First-principles data

t-phase ZrO₂ (P42/nmc) with 18.8% Er (cation-site basis) and 4.69% compensating O vacancies (O-site basis) (stress-free, one quasi-random Zr26Er6O61 cell) was studied in r2SCAN+rVV10 (remark: nearer to cubic than to tetragonal), where its volume/cation equals 33.91 Å3.

Within r2SCAN ΔSCF, the C vacancy in 4H-SiC (4H polytype, charge 0, on the C site with 4 Si at 1.89 Å, atom: C with 4 Si at 1.89 to 1.98 Å, 3.0 Å from the defect) (remark: such values missed their lab check) is found to have a carbon 1s core-electron binding energy minus its value at the same site in the defect-free lattice of 0.25 eV, a C 1s core-level shift with respect to the site-averaged pristine bulk value of 0.28 eV, a C 1s BE shift due to initial-state effects, relative to the same lattice site in the pristine bulk of 0.45 eV and a final-state contribution to the C 1s core-level shift relative to the same site in the perfect crystal of -0.20 eV.

the first intermediate in the aqueous cleavage of the Ge-Sn bond of Ge(OH)3-SnH3 (a cluster model of GeSn) by F⁻ (3 further explicit waters, etchant at 1 mol/L, associative path; at this point: adduct) was studied in B3LYP-D4/C-PCM, where its Ge–Sn(leaving group) distance equals 2.620 Å, its length of the new Ge-F bond equals 1.985 Å and its angle θ between the newly formed bond and the bond to the leaving group (LG) equals 88 degrees.

Within ωB97M(2)//PBE0-D3(BJ), the gas-phase reaction SeF → Se + F is found to have an enthalpy of bond dissociation at 298 K of 332.4 kJ mol⁻¹.

The reaction [C6H5N]H* + Ru(dmpd)2 → [C6H5N]Ru(dmpd)* + Hdmpd (Ru(dmpd)2 = bis(2,4-dimethylpentadienyl)ruthenium) at a full inhibitor layer of aniline (bound by aniline → C6H6N* + ½ H2; 1.9 per nm²) on bare Ru(0001) (1.57 nm² cell, gas at 10 Pa) was studied in transition-state theory on rev-vdW-DF2//r2SCAN+rVV10 (remark: not checked against measurements; a spectator ligand has slipped on or left its metal; with estimated vibrations), where its log10 of the rate constant from the adsorbed state in s⁻¹ at 250 °C equals -7.4.

A substitutional In impurity at the Zr site in m-ZrO₂ (net spin 1 μB at charge 0 and 0 μB at charge -1) was studied in HSE06 hybrid DFT (remark: the same atoms are lower as another defect; such energies were too low in their lab check), where its vertical emission energy for recombination of a conduction band electron with the defect in charge state 0 equals 3.16 eV.

gaseous CF2=CH (name: 2,2-difluorovinyl radical) was studied in ωB97M-V//ωB97X-D3(BJ) (remark: a ground state's spin is unsure), where its AIE equals 10.11 eV.

Within transition-state theory on rev-vdW-DF2//r2SCAN+rVV10, the reaction O-H* + CoCp2 → O-Co(C5H5)* + CpH (CoCp2 = bis(cyclopentadienyl)cobalt) on Cu2O(100) with 5.6 bridging OH per nm² (a model of copper's native oxide) (1.43 nm² cell, gas at 10 Pa) (remark: this method missed its lab check on sticking probabilities; a spin crossing wasn't calculated) is found to have an Arrhenius activation energy for reaction from the adsorbed state (250 °C) of 1.18 eV, a log10 of the rate constant from the adsorbed state in s⁻¹ at 250 °C of 0.2, a log10(k_−1/s⁻¹) for the reverse step at 250 °C of 8.6 and a log10 of the reactive uptake coefficient at 250 °C of -11.8.

Within HSE06 hybrid DFT, a defect pair of a substitutional N impurity at the O site and the O vacancy in sapphire (Al₂O₃) (charge 0, spin 1/2, about C1 symmetry, nucleus: O with 4 Al at 1.86 to 1.99 Å, 1.94 Å from the atom with the most spin, mean of 2 alike) is found to have a ¹⁷O HFC principal value Aii (lowest in magnitude) of -13.5 MHz, a ¹⁷O A-tensor eigenvalue of intermediate magnitude of -13.6 MHz, an oxygen-17 hyperfine interaction tensor eigenvalue farthest from zero of -26.2 MHz and a core spin-polarisation contribution to A_iso(¹⁷O) of 3.06 MHz.

One CH4 molecule in densified amorphous SiO₂ network (at one cell's bottleneck, in a ring of 10 Si and 10 O atoms, centred 2.04 Å from the nearest atom of the undisturbed glass, closest contact H to O 2.18 Å) was studied in transition-state theory on r2SCAN+rVV10 (remark: not checked against measurements; the glass is a bond-switching model; uncertain by an order of magnitude or more; a real film may be far more permeable), where its base-10 logarithm of the gas permeability of that cell in mol/(m·s·Pa) at 25 °C in the dilute limit equals -51.7, its base-10 logarithm of the gas permeability of that cell in mol/(m·s·Pa) at 200 °C in the dilute limit equals -38.3, its base-10 logarithm of the gas permeability of that cell in mol/(m·s·Pa) at 400 °C in the dilute limit equals -31.4 and its base-10 logarithm of the gas permeability of that cell in mol/(m·s·Pa) at 900 °C in the dilute limit equals -24.4.

Within PBE0-D3(BJ)/SMD//B3LYP-D4, attack by HF(aq) on the SiON model cluster SiF₃-OSi(NH₂)₃ with rupture of the Si–O bond (3 further explicit waters, etchant at 1 mol/L, associative path) (remark: this method missed its lab check) is found to have a ΔG‡ at 25 °C (maximum rise in G from the reactants or any prior on- or off-path minimum) of 42.3 kJ mol⁻¹ and a per-bond log10 TST rate (rate in s⁻¹) for 1 M etchant at T = 25 °C of 5.4.

Within harmonic transition-state theory on rev-vdW-DF2, AlH₂Cl(ads) → AlHCl(ads) + H(ads) on the Ir(111) surface (remark: this method missed its lab check on barriers) is found to have a log10 of the reactive sticking probability at 300 °C of 0.0.

A substitutional Os impurity in diamond (C) (net spin 1 μB at charge +1 and 0 μB at charge 0) was studied in r2SCAN meta-GGA (remark: one charge would lose its carrier to a band; such values missed their lab check), where its Franck–Condon shift dFC in charge state +1, from the geometry of charge state 0 equals 0.05 eV, its Huang–Rhys factor in charge state +1, starting from the geometry of charge state 0 equals 0.51, its effective phonon energy ħΩ in charge state +1, along the +1/0 configuration coordinate equals 93 meV, its Franck–Condon shift dFC in charge state 0, from the geometry of charge state +1 equals 0.05 eV, its Huang–Rhys factor in charge state 0, starting from the geometry of charge state +1 equals 0.53 and its effective phonon energy ħΩ in charge state 0, along the +1/0 configuration coordinate equals 98 meV.

The reaction H(g) → H(surface) on H-covered Mo(110) at a coverage of 21.5 H atoms/nm², starting from the clean surface (0.84 nm² cell) was studied in RPBE//r2SCAN+rVV10 (remark: r2SCAN+rVV10 missed its lab check), where its integral reaction energy at this coverage, averaged from zero coverage equals -2.61 eV.

A surface Si atom (bonded to 3 Si, and to Al of the adsorbate; level with the adsorbate-free surface's top heavy atom) beside the adsorbed product of the step Si-H* + AlMe3 → Si-AlMe2* + CH4 on Si(100)-(2×1) with two H atoms per dimer, one at each end (coverage 0.85 per nm²) was studied in HSE06 ΔSCF on r2SCAN+rVV10 geometries (remark: its lab check passed, but had no case like this; the product may have lower forms), where its Si 2p3/2 core-electron binding energy (CEBE) from the adsorbate-free substrate's vacuum level on a scale anchored to one measured line equals 103.72 eV and its Si 2p3/2 core-level shift with respect to the substrate line equals -0.19 eV.

An In atom (with a share of the trapped electrons; neighbours O at 2.12, 2.14 and 2.17 Å; nearest metal Zn at 2.62 Å; 2.55 Å from the defect) at interstitial H (charge -1; as a hydroxyl; nearest metals In at 2.6 Å, Zn at 2.6 Å, Ga at 2.7 Å, Ga at 2.8 Å and In at 3.0 Å) in amorphous InGaZnO4 was studied in r2SCAN meta-GGA (remark: a learned potential made the glass; metals trap two of the electrons, and in HSE06 such forms are almost never as stable as charge +1; includes a lasting rearrangement of the glass), where its s-electron gain inside the atomic sphere vs. the same atom with no defect equals 0.19.

a free-standing rutile (P42/mnm) GeO₂(101) slab with 6 cation layers (2×1 cell, with 2 H2O taken up on each face per 46 Å² cell) was studied in one-shot HSE06 on r2SCAN+rVV10 orbitals and geometries (remark: not checked against measurements), where its energy relative to bulk rutile (P42/mnm) and isolated H₂O at 0 K equals 139.8 meV per cation.

The reaction O(g) → O(surface) on O-covered Al(111) at a coverage of 14.5 O atoms/nm², starting from the clean surface (0.83 nm² cell) was studied in rev-vdW-DF2//r2SCAN+rVV10 (remark: r2SCAN+rVV10 missed its lab check), where its integral reaction energy at this coverage, averaged from zero coverage equals -7.93 eV.

A Zn atom (bonded to 4 O at 1.92 to 2.16 Å) in amorphous phase of In-Ga-Zn-O with 2:1:1 cation stoichiometry (defect-free, quenched sample 2) was studied in r2SCAN with semicore states (remark: such values missed their lab check; a learned potential made the glass; the sign means little, as η is near 1), where its zinc-67 quadrupolar coupling C_Q equals -27.5 MHz.

Within scalar-relativistic r2SCAN, an isolated pair of neutral O and Hg atoms (lowest electronic state found, spin-unrestricted) is found to have a spin-squared expectation value ⟨S²⟩ at 1.8 Å of 0.00 and a spin-squared expectation value ⟨S²⟩ at 2 Å of 2.02.

HfO₂ in the antipolar orthorhombic phase, space group Pbca (No. 61) (clamped to the polar phase's (001) plane at +2% biaxial strain, in its own lowest orientation) was studied in HSE06 on r2SCAN+rVV10 geometries (remark: not checked against measurements), where its theoretical energy band gap equals 6.0 eV.

Within rev-vdW-DF2, CH2C(O)CHCC adsorbed on Sc/Si-terminated ScSi(010) (axes c < a < b) (remark: this method missed its lab check) is found to have a formation energy E_f with respect to gaseous CH₄, H₂O and H₂ of 5.04 eV.

The reaction Si-CH3 + HCl → Si-Cl + CH4 of one molecule with one Si-CH3 bond in porous low-k organosilicate glass (SiCOH) with two methyl groups per three Si atoms (simulated as Si₂₇C₁₈O₄₅H₅₄) (at one 1.84 Å bond picked as typical, with the attacked Si bonded to 3 O and 1 C, and the leaving C to 3 H and 1 Si at angles of 111°, 111° and 112° to the bond) was studied in r2SCAN on r2SCAN+rVV10 geometries (remark: not checked against measurements; the glass is a bond-switching model), where its energy of the pre-reaction complex relative to the gas-phase molecule and the bare glass equals -0.14 eV.

Within HSE06 hybrid DFT, a substitutional Si impurity at the Zn site in ordered inverse spinel Zn₂SnO₄ (P4₁22, #91) (on the 4c site with 4 O neighbours at a mean 1.99 Å) (remark: a further charge may be stable) is found to have a highest thermodynamically stable charge state of 2 e and a minimum stable charge state of 0.00 e.

Within r2SCAN meta-GGA, an O atom (bonded to 3 Ga; 3.90 Å from the defect) at an O vacancy (charge +2; the missing O was bonded to 3 Ga; nearest metals Ga at 2.1 Å, Ga at 2.1 Å, Ga at 2.3 Å, Ga at 2.7 Å and Ga at 3.1 Å) in amorphous form of Ga₂O₃ (remark: such values missed their lab check; a learned potential made the glass) is found to have a ¹⁷O QCC (C_Q) of 5.51 MHz and an asymmetry parameter of the nuclear quadrupole interaction of 0.30.

the third intermediate in the aqueous cleavage of the Hf-O bond of Hf(OH)3-OHf(OH)3 (a cluster model of HfO2) by HF2⁻ (1 further explicit water, etchant at 1 mol/L, a path on which the metal first binds the new group; at this point: with the bond whole and a new group other than water on the metal) was studied in ωB97M-V/SMD//B3LYP-D4, where its Wiberg bond index of the Hf–O bond to the leaving group equals 0.49, its net atomic charge of the hafnium centre from intrinsic atomic orbitals equals 1.78 e and its IAO partial charge of the leaving oxygen atom equals -0.82 e.

A defect pair of an interstitial O atom and an interstitial O atom in β-Si₃N₄ (P6₃/m, #176) (charge -1, spin 1/2, about C1 symmetry, nucleus: Si with 4 N at 1.72 to 1.74 Å, 2.61 Å from the atom with the most spin) was studied in HSE06 hybrid DFT (remark: the isotropic part lacks core polarization), where its weakest principal silicon-29 hyperfine coupling equals -49.1 MHz, its middle principal silicon-29 HFC value by magnitude equals -50.1 MHz and its ²⁹Si A-tensor eigenvalue of greatest magnitude equals -64.7 MHz.

Within PBE0-D3(BJ)//ωB97X-D3(BJ), the pre-reaction complex of the gas-phase reaction HN(CH₃)₂ + Si(O)(OSiH₃)₃ → CH₃NHCH₂ + Si(OH)(OSiH₃)₃ (doublet; second reactant: a molecular model of a non-bridging oxygen, which is an Si-O radical; surface modeled: silica) (remark: not checked against measurements) is found to have an enthalpy relative to the separated reactants at 298 K of -82.5 kJ mol⁻¹.

gaseous ReO2F2⁻ (singlet, anion of: difluorodioxorhenium) was studied in ωB97X-D3(BJ), where its Re partial atomic charge (Hirshfeld) equals 0.44 e, its net charge on each O atom from Hirshfeld population analysis equals -0.39 e and its net charge on each F atom from Hirshfeld population analysis equals -0.33 e.

Within r2SCAN meta-GGA, tetragonal (P42/nmc) Hf0.5Zr0.5O2 with Bi on 12.5% of the cation sites and compensating vacancies on 3.12% of the O sites (stress-free, one quasi-random Hf14Zr14Bi4O62 cell) (remark: not checked against measurements; the tetragonal cell is distorted, and is tetragonal only on average) is found to have a tr(ε∞)/3 of 5.09.

Within transition-state theory on optB88-vdW//r2SCAN+rVV10, the reaction Hf(NMe2)4 → C8H23HfN4* + H* (by C-H scission; Hf(NMe2)4 = tetrakis(dimethylamido)hafnium) at a full inhibitor layer of thiophene (bound by thiophene → C4H4S*; 2.7 per nm²) on bare W(110) (1.48 nm² cell, gas at 10 Pa) (remark: not checked against measurements; assumes that the H is carried off; with estimated vibrations) is found to have a log10(net TOF / s⁻¹) at 150 °C, without competing reactions of -4.9, a log10(net TOF / s⁻¹) at 250 °C, without competing reactions of -5.3 and a log10(net TOF / s⁻¹) at 350 °C, without competing reactions of -5.5.

acetic acid adsorbed on bare hexagonal La2O3(0001) (coverage 0.83 per nm², intact) was studied in HSE06-D3//r2SCAN+rVV10 (remark: at best metastable, as a reacted form is lower in r2SCAN+rVV10), where its adsorption energy, negative when adsorption is favourable equals -1.15 eV.